Simulation summary

With PW6B95-D3(BJ)//ωB97X-D3(BJ), we obtain for the reactant complex of the gas-phase ligand exchange Si(CH3)3(N(CH3)2) + Zn(C2H5)2 → Si(CH2CH3)(CH3)3 + Zn(N(CH3)2)(C2H5) (2S+1 = 1) (remark: not checked against measurements) a relative enthalpy at 298 K (vs. separated reactants) of -35.9 kJ/mol.
Calculations on the reactant complex of the gas-phase reaction Si(OCH3)3(CH2CH2CH3) + Si(CH3)(OSiH3)3 → Si(CH3)(OCH3)2(CH2CH2CH3) + Si(OCH3)(OSiH3)3 (singlet; second reactant: a molecular model of a methyl; surface modeled: a low-k organosilicate) with PW6B95-D3(BJ)//ωB97X-D3(BJ) (remark: not checked against measurements) yield a relative enthalpy at 298 K (vs. separated reactants) of -34.3 kJ/mol.
Calculations on an intermediate of the gas-phase addition MoOCl3 + BH3 → MoH(BH2O)Cl3 (doublet, with both the old and the new bonds) with ωB97M-V//ωB97X-D3(BJ) (remark: not checked against measurements) yield a relative enthalpy at 298 K (vs. separated reactants) of -68.6 kJ/mol.
Calculations on the reactant complex of the gas-phase abstraction IrH(CO)4 + OH → Ir(CO)4 + H2O (doublet) with PBE0-D3(BJ)//ωB97X-D3(BJ) (remark: not checked against measurements; strong spin-orbit coupling is left out) yield a relative enthalpy at 298 K (vs. separated reactants) of -39.8 kJ/mol.